Q: What does r2SCAN+rVV10 give for monoclinic Fr2SiS4 in C2/m?
A: The formation energy is -1.14 eV/atom.

Task: estimate the r²SCAN result for orthorhombic SmNi4Si in Cmmm.
Answer: per-atom electron population of the occupied Sm(5d) states 2.4, DOS-weighted average of E − EF over occupied Sm 5d states -2.94 eV, per-atom electron population of the occupied Ni(3d) states 8.9, DOS-weighted average of E − EF over occupied Ni 3d states -2.02 eV, per-atom electron population of the occupied Si(3p) states 3.1 and DOS-weighted average of E − EF over occupied Si 3p states -4.29 eV

Task: estimate the r²SCAN result for tetragonal Sc3Ru2Rh in P4/mmm.
Answer: average interband ε₂ between 800 and 2500 nm 16

Q: What does r²SCAN give for Ca2Ir3O8 in C2/m?
A: The effective mass of electrons is 3.30 m_0.

Task: estimate the r²SCAN result for monoclinic K3Na2RhF9 in C2/m.
Answer: formation energy -2.61 eV/atom

Q: What does r²SCAN give for orthorhombic Ag5AuZn2 in Pbam?
A: The Ag-4d N(EF) per eV per Ag atom is 0.040, the Au-5d N(EF) per eV per Au atom is 0.062 and the Zn-3d N(EF) per eV per Zn atom is 0.003.

Task: estimate the r²SCAN result for monoclinic TlTaSBr4 in C2.
Answer: r2SCAN gap without SOC 2.17 eV

Q: What does r²SCAN give for orthorhombic Nb2Si in Pnma?
A: The worst-axis resistivity scaling figure of merit ρ0 × λ is 26.2 ×10⁻¹⁶ Ω m².